We ran r²SCAN+rVV10 on AlGeTe [R-3m] and found that its incompressibility is 31 GPa.
We ran r2SCAN meta-GGA on gallium(III) telluride (Ga₂Te₃) [Imm2, orthorhombic] and found that its incompressibility is 26 GPa.
When V2O5 [P4/n] is calculated with r²SCAN+D4, the incompressibility is 36 GPa. In the lab, V2O5 (Pmmn) shows a bulk modulus of 50 GPa.
We ran r²SCAN+rVV10 on Sc₇Sb₃Te₆ [P3̄1m, trigonal] and found that its incompressibility is 50 GPa.
When Zn₂Mg₂Te₃Se [P4̄m2, tetragonal] is calculated with r2SCAN meta-GGA, the incompressibility is 46 GPa.
When Mg4HgS5 [I4/m] is calculated with r²SCAN+rVV10, the incompressibility is 81 GPa.
When Y₂Si₃O₉ [P6₃/mcm, hexagonal] is calculated with r2SCAN meta-GGA, the incompressibility is 138 GPa.
We ran r²SCAN+D4 on Cr₇Ga₂Te₁₆ [R3̄m, rhombohedral] and found that its incompressibility is 39 GPa.
When LiGeS [R3̄m, rhombohedral] is calculated with r2SCAN meta-GGA, the incompressibility is 44 GPa.
We ran r2SCAN meta-GGA on ZrGeSi [I4₁/amd, tetragonal] and found that its incompressibility is 124 GPa.
When TaBa₂N₃ [C2/c, monoclinic] is calculated with r2SCAN meta-GGA, the incompressibility is 66 GPa.
When GaFe₄Sb [P6̄2m, hexagonal] is calculated with DFT (PBEsol), the incompressibility is 69 GPa.
We ran r2SCAN meta-GGA on Al₂Ni₂₀VB₆ [Fm3̄m, cubic] and found that its incompressibility is 243 GPa.
We ran r²SCAN+U on VO [Cmcm] and found that its incompressibility is 184 GPa.
We ran r2SCAN meta-GGA on AgSc₁₅O₄₀Se₈ [P1, triclinic] and found that its incompressibility is 92 GPa.
When NbGeAs [P4/nmm] is calculated with r²SCAN+rVV10, the incompressibility is 153 GPa.
When AgHgCdInSe4 [I-4] is calculated with r²SCAN+rVV10, the incompressibility is 54 GPa.
We ran r²SCAN+rVV10 on indium oxychloride (InOCl) [Pmmn, orthorhombic] and found that its incompressibility is 38 GPa.
We ran r²SCAN+rVV10 on NbTeI3 [P2/c] and found that its incompressibility is 16 GPa.
When Mg3B4 [R-3m] is calculated with r2SCAN meta-GGA, the incompressibility is 113 GPa.
We ran r2SCAN meta-GGA on WCu₃AsSe₃ [R3m, rhombohedral] and found that its incompressibility is 42 GPa.
When Y₂Ca₅O₈ [Immm, orthorhombic] is calculated with r2SCAN meta-GGA, the incompressibility is 110 GPa.
When Ga₂₄Pt₉La₄ [C2/m, monoclinic] is calculated with r2SCAN meta-GGA, the incompressibility is 119 GPa.
We ran r²SCAN+rVV10 on In₂CuAgTe₂Se₂ [C2, monoclinic] and found that its incompressibility is 53 GPa.